At the r2SCAN+SOC level, SiW2(010) (space group Fddd) (6.3-Å-thick slab) (remark: doubtful: it includes the strain energy of another functional's geometry) shows an E_surf of 2.72 J m-2.